Calculated properties

- orthorhombic Rh5Ca2Si4 [Fmmm]: r²SCAN intraband plasma frequency 4.20 eV, rms Fermi velocity ⟨v_F²⟩^(1/2) 5.04 ×10⁵ m/s, interconnect figure of merit ρλ 15.5 ×10⁻¹⁶ Ω m², minimum plasma frequency 2.39 eV, largest intraband plasma frequency 6.15 eV, product of bulk resistivity and mean free path (ρ_0λ) along the optimal axis 8.09 ×10⁻¹⁶ Ω m²
- monoclinic YbCa3Sb3 [Cc]: r2SCAN+rVV10 occupation n_5d per Yb atom 2.0, occupation n_4f per Yb atom 13.6, ytterbium 4f band centre (filled states only, Fermi level at zero) -0.89 eV, occupation n_5s per Sb atom 1.6, antimony 5s band centre (filled states only, Fermi level at zero) -8.42 eV, occupation n_5p per Sb atom 4.5
- Y3PdPt2InSn2 [Amm2]: r²SCAN ε_1 at 633 nm 3.7, imaginary permittivity ε″ at 633 nm 21
- tetragonal RhCo2Hf3 [P4/mmm]: r²SCAN unscreened plasma energy of the conduction electrons 4.38 eV, smallest principal value of unscreened ħω_p 3.00 eV, lowest plasmon energy 15.71 eV, solar energy absorption of an opaque layer 48 %, visible light transmittance of a 10 nm film 31 %, spectral width of the hyperbolic regime 0.00 eV
- monoclinic Al2Pt4Nb3 [C2/m]: r²SCAN CIE L* 82, a* value 1, CIE b* 0.00, chroma C* 1
- tetragonal Lu2PoO2 [I4/mmm]: r2SCAN shifted to the HSE06 gap + SOC long-wavelength refractive index 2.83, high-frequency dielectric constant 8.03, 589 nm refractive index 3.11, long-wavelength refractive-index anisotropy 0.462, birefringence value (Δn) at λ = 589 nm 0.635, energy at which direct absorption first reaches 1 per micrometre 1.47 eV
- triclinic PdCdNa2Cl6 [P1]: r2SCAN+rVV10 average volume per atom 24.0 Å3/atom
- tetragonal PdCo2 [I4/mmm]: r²SCAN relative change in magnetic moment per unit volumetric strain, (dM/M)/(dV/V) 0.34, B 188 GPa